Computed values

We ran hybrid DFT (HSE06) on Mn8Ca3SrO16 in Pm and found that its largest atomic moment is 3.34 μB, its magnetisation is 0.00 T and its lead of parallel spins over the best other order is -53 meV per magnetic atom.
We ran r2SCAN+rVV10 on Ru3Sr2O8 in C2/m and found that its largest atomic moment is 1.09 μB, its magnetisation is 0.00 T and its lead of parallel spins over the best other order is -69 meV per magnetic atom.